DFT results

CuAu-I ordered GaInAs2 in P-4m2, #115, (Be_Ga + S_As) complex, mostly random alloy modeled as a (001) monolayer superlattice of In and Ga, 0 charge state, Cs point symmetry by DFT-r2SCAN → Be–S bond length at the defect (64-site supercell, single k-point) 2.323 Å, total spin magnetic moment 0 Bohr magnetons